First-principles data

According to r²SCAN, trigonal YTi3Fe6Co2 [P3m1] has a calculated density of 6.77 g/cm^3, an energy above the convex hull of competing phases of 72 meV per atom, a cohesive energy per atom of 4.78 eV atom⁻¹ and a DOS(E_F) of 0.66 per eV per atom.